Calculations on AgAl₁₁O₁₇ (space group #63) with hybrid DFT (HSE06) yield a calculated least direct gap of 5.06 eV and a calculated band gap with spin-orbit coupling of 4.93 eV.
With hybrid DFT (HSE06), we obtain for Bi2Te (space group P-3m1) a calculated band gap with spin-orbit coupling of 0.00 eV.